rock-salt scandium bismuthide (Fm-3m, No. 225) | revTPSS | N(E) within ~0.2 eV of E_F 0.193 states/eV per atom | ⟨v_F⟩ 6.601 10⁵ m/s | VRH shear modulus G 33.18 GPa | E_Hill 84.71 GPa | C11 150.6 GPa | C12 19.44 GPa
ScCu2Si2 (I4/mmm) | PBEsol | N(E) within ~0.2 eV of E_F 0.228 states/eV per atom | VRH shear modulus G 72.63 GPa | E_Hill 184.5 GPa | C11 204.2 GPa | C12 80.24 GPa | C13 99.27 GPa